First-principles data

At the LAK ΔSCF on r2SCAN geometries level, an O atom (bonded to 3 Zr at 2.07 to 2.23 Å; 0.6 Å from the defect's centre; 4.5 Å into the amorphous ZrO2 from the electrode's outer plane) at an O vacancy (3.9 Å into the amorphous ZrO2 from the electrode's outer plane) in a stack of TiN(001)/a-ZrO2/TiN(001) stack with 5.2 extra O atoms per nm² (remark: atoms' shifts narrowly missed their lab check; one small model of the interface; includes a wider rearrangement of the stack; atoms move off their sites; the defect has rebonded away from its first site) shows an O 1s chemical shift relative to the same atom in the absence of the defect of 0.42 eV.
According to HSE06 ΔSCF on r2SCAN geometries, Al on Si's site next to O on N's site in Si2N2O (space group Cmc21) (charge 0, atom: O with 2 Si at 1.72 to 1.73 Å and 1 Al at 1.88 Å, part of the defect) (remark: such values missed their lab check) has an O 1s core-level shift (CLS) referenced to the ideal bulk crystal of 1.77 eV.